Calculated properties

When Sb5AsTe3 [P3m1, no. 156] is calculated with r²SCAN+rVV10, the elongation of the equilibrium shape is 1.
When Na2Li2MgB4 [P-3m1, no. 164] is calculated with r²SCAN+rVV10, the shear modulus is 26 GPa and the Young's modulus is 65 GPa.
We ran DFT-r2SCAN on CrSnNbO6 [P42nm] (elements: metals) and found that its energy of the cheapest swap of two unlike atoms is -0.05 eV.
When the (101) surface of SrLaFeMoO6 [P2_1, no. 4] is calculated with RPBE, the adsorption energy of whole CO2 in RPBE is -0.66 eV.
When Cs4NiAs2 [R-3m, no. 166] is calculated with DFT-r2SCAN, the mean surface energy of the equilibrium shape is 0.16 J/m², the share of the equilibrium shape on its main form of face is 62 %, the flatness of the equilibrium shape is 1.22, the elongation of the equilibrium shape is 1, the sphericity of the equilibrium shape is 0.84 and the formation energy of a 5 nm particle is -0.377 eV per atom.
When Ba4Mn3Po(PO4)8 [C2/m] is calculated with r²SCAN+U, the density is 4.23 g/cm³ and the energy above competing phases is 24 meV/atom.
We ran r²SCAN+rVV10 on the (101) surface of Cu3VO4 [I-42m] (remark: perhaps lowered by a distortion) and found that its surface energy is 0.69 J/m².
We ran DFT-r2SCAN on the (0001) surface of NaTi2TaN4 [P6_3/mmc, no. 194] and found that its surface energy is 0.75 J/m².
We ran DFT-r2SCAN on Au5Al6O12 [P-62m] and found that its net magnetic moment is 0.00 μB per atom.
When BaCu4Si [P-6m2] is calculated with DFT-r2SCAN, the bulk modulus is 86 GPa.
When BaCa2Ru2O7 [Cmc2_1, no. 36] is calculated with r²SCAN+rVV10 (remark: the magnetic order is undecided), the net magnetic moment is 0.33 μB per atom.
When ScMgV2Al3 [P-6m2, no. 187] is calculated with DFT-r2SCAN, the net magnetic moment is 0.00 μB per atom.
When KBaPdTaO6 [F-43m, no. 216] is calculated with r²SCAN+rVV10, harmonic, the lowest optical phonon at Γ (negative if imaginary) by r2SCAN is 145 cm⁻¹, the highest phonon at Γ without the LO shift by r2SCAN is 828 cm⁻¹, the lowest phonon among the waves that double the cell (negative if imaginary) by r2SCAN is 97 cm⁻¹, the most imaginary phonon (negative, or 0 if there is none) by r2SCAN is 0 cm⁻¹, the top of the phonon spectrum by r2SCAN is 835 cm⁻¹ and the mean phonon frequency by r2SCAN is 325 cm⁻¹.
When the (100) surface of In3AsSe3 [Cm, no. 8] is calculated with DFT-r2SCAN (remark: may be polar), the surface energy is 0.48 J/m².
We ran DFT-HSE06 on BiNb9O25 [I-4, no. 82] and found that its computed least direct gap is 3.10 eV.
We ran DFT-r2SCAN on Mo23Rh4Al3 [P4/nmm, no. 129] and found that its net magnetic moment is 0.00 μB per atom.
When MgCdTe2 [R32, no. 155] is calculated with r²SCAN+rVV10, the volume is 42.4 Å³ per atom.
We ran DFT-r2SCAN on Sr3Ru8Sb8 [P4/mmm, no. 123] and found that its net magnetic moment is 0.00 μB per atom.
We ran DFT-r2SCAN on Ti3IrO [Cmcm, no. 63] and found that its density is 8.71 g/cm³, its energy above competing phases is 0 meV/atom, its cohesive energy is 6.39 eV/atom and its states at Fermi level is 0.66 per eV per atom.
We ran DFT-r2SCAN on NaSr2Y2Os6Si6 [Amm2] and found that its density is 7.76 g/cm³, its energy above competing phases is 19 meV/atom, its cohesive energy is 5.89 eV/atom and its states at Fermi level is 0.43 per eV per atom.
We ran r²SCAN+rVV10 on RbCu2TaSe4 [I-4m2] and found that its mean surface energy of the equilibrium shape is 0.27 J/m², its share of the equilibrium shape on its main form of face is 80 %, its flatness of the equilibrium shape is 1, its elongation of the equilibrium shape is 2.31 and its formation energy of a 5 nm particle is -0.742 eV per atom.
We ran DFT-r2SCAN on CuInHfS3 [Cmcm, no. 63] and found that its computed band gap is 0.99 eV.
We ran r²SCAN+U on Y4CuV3O16 [C222, no. 21] (remark: the magnetic order is undecided) and found that its net magnetic moment is 0.17 μB per atom.
When Th10Pt8Sn5 [I4/mcm, no. 140] is calculated with DFT-r2SCAN, the volume is 25.2 Å³ per atom.